Calculated properties

We ran Boltzmann equation in r2SCAN+rVV10 on iron thiogallate (space group P-3m1, trigonal) and found that its fractional contribution of intermode tunnelling to κph at room temperature from the phonon Boltzmann equation in r2SCAN is 1.32 % and its r2SCAN+vdW average phonon linewidth-to-frequency ratio at room temperature is 2.1 %. When the (310) facet of V3Te (space group Pm-3n, cubic) is calculated with DFT (r2SCAN), the work function is 3.8 eV.